Computed values

Task: estimate the GGA-PBE result for rutile-type CaBr<sub>2</sub>.
Answer: theoretical minimum vertical band gap 4.416 eV

Q: What does DFT-LDA give for tetragonal Al<sub>3</sub>PAs<sub>2</sub> (I-4m2) (fixed Ga<sub>3</sub>PAs<sub>2</sub> cell)?
A: The theoretical bandgap is 1.27 eV.

Q: What does GGA-PBEsol give for Pb2ZrSnO6 (P4/mmm) (at 15 GPa)?
A: The theoretical minimum vertical band gap is 2.321 eV.

Task: estimate the DFT-LDA result for tetragonal strontium niobium tin oxide (Sr<sub>2</sub>NbSnO<sub>6</sub>) (I4/m).
Answer: N(E) within ~0.2 eV of E<sub>F</sub> 0.185 states/eV per atom